Computed values

PET-OMat-S (machine-learned potential) run on ZrTi4N5 [R-3m], -0.8% biaxial strain in the (10-10) plane finished: energy relative to the unstrained cell = 1.997 meV/atom, mean in-plane stress, positive in tension = -3.976 GPa
PBEsol run on ScAl₃N₄ [P3m1], under 4 GPa finished: calculated band gap = 3.0 eV
vdW-DF-cx run on HfN [P6₃mc] finished: density of states at the Fermi level = 0.714 states/eV per atom, energy relative to the P63/mmc structure = 530.9 meV/atom
PBE run on PbTiO₃ [P4mm] finished: mean electronic relative permittivity = 7.398, long-wavelength refractive index (mean over directions) = 2.720; vs measured: electronic permittivity 7 (300 K), refractive index 2.6977 (at 589 nm)